Computed values

compound & symmetry & theory & E_surf [J/m2] \\
\hline
(212) MnGa₃ surface & P4₂/mnm, No. 136 & r2SCAN meta-GGA & 1.08 \\